Simulation summary

Crystal  Space group  System  Functional  Substitution energy [eV]
InGa5AsSb5  P3m1  Se substituting for Sb (site 1 of 5), 1 in 20  PET-OMAD-S (machine-learned potential)  -0.4
Zr₃N₂S  P6₃/mmc, hexagonal  selenium dopant on a sulfur site (Se_S), sublattice concentration 1/6  r2SCAN+SOC  1.0